1. 4H-SiC, vacancy-O pair (Va_Si–O_i), 4H polytype, charge +1, spin 1/2, on the hexagonal site of Si, about Cs symmetry, nucleus: C with 4 Si at 1.88 to 1.89 Å, 2.88 Å from the atom with the most spin, mean of 2 alike: DD-PBE0 on HSE06 geometries (remark: a lower, rearranged state exists) isotropic HFCC for ¹³C 18.6 MHz, ¹³C anisotropic hyperfine parameter b (A∥ = a + 2b) 4.27 MHz, site spin magnetisation (Voronoi-cell integration) 0.040 electrons
2. C (Fd-3m), interstitial N atom (N_i), charge 0, spin 1/2, about C2v symmetry, nucleus: C with 4 C at 1.42 to 1.58 Å, 1.42 Å from the atom with the most spin, mean of 2 alike: PBEsol on HSE06 geometries isotropic HFCC for ¹³C -18.8 MHz, ¹³C anisotropic hyperfine parameter b (A∥ = a + 2b) -1.60 MHz, site spin magnetisation (Voronoi-cell integration) 0.007 electrons